{"formula": "Ba₆IrO₂", "sg": "C2/c", "xc": "r²SCAN+rVV10", "calculated band-gap energy [eV]": 0.0}
{"formula": "Tl₄BaSe₇", "sg": "P4/mbm", "xc": "HSE", "calculated band-gap energy [eV]": 1.1}
{"formula": "VFeSb", "sg": "F4̄3m", "xc": "r²SCAN", "calculated band-gap energy [eV]": 0.6}
{"formula": "Li₂Th₂Si₃", "sg": "Cmcm", "xc": "HSE", "calculated band-gap energy [eV]": 0.0}